When AlBr3 (#14) is calculated with r2SCAN+rVV10, the enthalpy of formation is -1.23 eV per atom. Experimentally, it has a formation enthalpy of -511 kJ/mol (298 K).
When PO2 (#9) is calculated with HSE06 hybrid DFT, the enthalpy of formation is -1.88 eV per atom.
When RuSbS (#14) is calculated with r2SCAN meta-GGA, the enthalpy of formation is -0.54 eV per atom.
We ran r2SCAN+rVV10 on KAu(SO4)2 (C2/c) and found that its enthalpy of formation is -1.37 eV per atom.